PBE+D3(BJ) predicts that LiSnTeSe (R3m, #160) (lattice fixed to that of AgSnTeSe) has an electronic DOS in a window of about ±0.2 eV centered on the Fermi energy of 0.348 states/eV per atom and a Fermi-surface average of v_F of 5.884 10⁵ m/s.
PET-OMat-S (machine-learned potential) gives Co4Ni4Si3Ge (Pm, #6) (uniaxial strain ∥ [010]: +2%) a volume of 11 Å^3/atom.
vdW-DF-cx gives CuAlAsCl (R3m, #160) (+2.4% equibiaxial strain in (0001), other strain components zero) an electron band mass of 0.18 mₑ.
DFT (PBEsol) predicts that Ta5N6 (tantalum nitride) (P6_3/mcm, #193) (-1% equibiaxial strain in (0001)) has an ε_zz (z normal to the (0001) plane) of 0.659 %.
SevenNet-0+D3(BJ) (machine-learned potential) gives W4Se5Te3 (Cm) (+0.8% biaxial strain in the (100) plane) a volume of 22 Å^3/atom.
GW (G0W0@PBEsol) predicts that half-Heusler YNiBi has a calculated minimum vertical band gap of 1.080 eV.
PET-OMAD-S (machine-learned potential) predicts that Ga6As (gallium arsenide) (R-3m, #166) has a bulk elastic modulus of 44 GPa.
GFN1-xTB (tight binding) predicts that Ti8CN3 (P2/m, #10) (uniaxially strained by +4.5% along [010], zero transverse strain) (remark: doubtful: it relaxed to a cell whose proportions differ from the given one's by over 8%) has a ΔE vs. the undeformed cell of 21.74 meV per atom and a stress along the uniaxial loading direction (positive for tension) of 11.30 GPa.